## Ti2InN (space group No. 166)
isotropic Eliashberg theory in r²SCAN results
superconducting temperature by isotropic Eliashberg theory in r2SCAN: 4.4 K
expt.: Ti2InN (P63/mmc): superconducting temperature 7.5 K

## Cs2CaF4 (space group No. 139)
r²SCAN, of the electrons alone, at long wavelengths results
birefringence: 0.006
refractive index: 1.504

## Li3VO4 (space group No. 121)
r²SCAN results
formation energy: -2.54 eV per atom

## RhO(OH) (space group No. 31)
r²SCAN results
electronic permittivity: 8.97
lowest optical vibration at Γ: 205 cm⁻¹
highest vibration at Γ, with the longitudinal shift: 2001 cm⁻¹
mean frequency of the polar vibrations: 428 cm⁻¹

## NaY4Se5 (space group No. 166)
r²SCAN+rVV10 results
magnetic moment: 0.00 μB per atom

## scheelite-type NaIO4
HSE06 results
calculated band gap: 3.66 eV

## YbNiGeF (space group No. 129)
r²SCAN results
magnetic moment: 0.00 μB per atom

## Th5BBi3 (space group No. 193)
PBEsol results
mean linear thermal expansion at 300 K in the full quasi-harmonic approximation by PBEsol: 10.3 10⁻⁶/K
share of the other modes' expansion at 300 K that stiffening modes cancel, by PBEsol: 0.0 %
mismatch with 8 × 10⁻⁶/K of the mean linear thermal expansion from 300 to 1000 K by PBEsol: 2.2 10⁻⁶/K

## Cs2TlAsO3 (space group No. 160), temperature: 300, carriers: holes, doping: 19
r²SCAN results
mobility of holes at 300 K by AMSET along the second-best axis: 17 cm²/(V s)
share of polar phonons in the pure crystal's scattering of holes at 300 K: 99 %
rate at which polar phonons scatter holes in the pure crystal at 300 K: 190.2 per ps
mobility with 10¹⁹ holes per cm³ at 300 K by AMSET: 37 cm²/(V s)
conductivity with 10¹⁹ holes per cm³ at 300 K by AMSET: 59 S/cm
peak figure of merit with holes at 300 K for an assumed lattice: 0.08

## Ti2Au (space group I4/mmm)
PBEsol results
formation energy: -0.36 eV per atom

## TlHgBr3 (space group P4/mmm)
HSE06 results
calculated band gap: 2.04 eV

## AgGa3As2Se2 (space group No. 115)
HSE06 results
calculated least direct gap: 1.00 eV

## LiY3Ir2I2 (space group R-3m)
r²SCAN+rVV10 results
density: 7.31 g/cm³
energy above competing phases: 86 meV/atom
cohesive energy: 5.11 eV/atom

## Mg3Cu2Sn3 (space group No. 44), compare: mixture
LDA results
volume in LDA: 20.50 Å³ per atom
formation energy in LDA: -0.144 eV per atom

## Zr2TcOs (space group No. 225)
r²SCAN results
phonon-limited resistivity at 300 K along the best direction in r2SCAN: 4.93 μΩ cm

## La2Al (space group No. 140)
linear response in PBEsol results
electron-phonon coupling λ: 1.13

## TeO2 (space group No. 113)
PBEsol results
hole mass in the heaviest direction: 4.05 mₑ
density-of-states mass of the holes: 2.55 mₑ
holes' distance to the next band at their edge: 1.13 eV
holes' least distance to the next band, among the states near their edge: 0.63 eV

## MgBe(CN2)2 (space group C222)
HSE06 results
calculated least direct gap: 5.45 eV
density: 2.02 g/cm³

## BaCo2In6Ga3 (space group No. 191)
phonons alone in PBEsol, at 300 K results
mean free path of electrons at 300 K: 18.2 nm

## CeThOs4B4 (space group No. 22)
r²SCAN results
density: 12.96 g/cm³
energy above competing phases: -4 meV/atom
cohesive energy: 7.28 eV/atom
states at Fermi level: 0.55 per eV per atom

## KBaCeTaO6 (space group F-43m)
HSE06 results
calculated band gap: 3.95 eV

## SrHgSbH (space group No. 129)
r²SCAN results
volume: 23.2 Å³ per atom

## CuHgAlBr6 (space group No. 1)
r²SCAN+D4 results
magnetic moment: 0.00 μB per atom

## KGaSe2 (space group I4/mcm)
HSE06, on the structure from r²SCAN+rVV10 results
electronic permittivity in HSE06: 5.10